Computed values

We ran r2SCAN+SOC on Si substituting for P (next to 1 B) in GaBPSb (Cm) (1 in 6) and found that its electronic DOS in a window of about ±0.4 eV centered on the Fermi energy is 0.109 states/eV per atom. We ran r²SCAN on Ti6Si2CN2 (C2) and found that its electronic DOS in a window of about ±0.4 eV centered on the Fermi energy is 0.457 states/eV per atom.